DFT results

HSE06+D3 gives (C₅H₆N₅)₂Cl₂·H₂O [P2/c] a calculated band gap of 4.53 eV.